Pb4Bi3Fe2Cr3O16 (Cm) by r²SCAN+U -> formation energy -1.60 eV/atom
Mg4B4O (P-3m1) by r2SCAN -> volume 10.9 Å³/atom
lutetium gold germanide LuAuGe (F-43m) by r2SCAN -> magnetic moment 0.00 μB/atom
CsPbCu4Br7 (F-43m) by r²SCAN+rVV10 -> bulk modulus 37 GPa
NaBi intermetallic (P4/mmm) by r²SCAN+rVV10 -> formation energy -0.39 eV/atom [measured: formation enthalpy -15.6 kcal/mol (298 K)]
MoFeGe (F-43m) by r²SCAN+rVV10 -> density 8.64 g/cm³, energy above competing phases 81 meV/atom, cohesive energy 5.05 eV/atom, states at Fermi level 0.02 per eV per atom
Ca2Bi2Te2S3 (P-3m1) by r²SCAN+rVV10 -> volume 28.0 Å³/atom
double perovskite strontium aluminum tantalate by PBE0 -> static dielectric constant 24.3 [measured: static permittivity 11.78 (cubic, ordered)]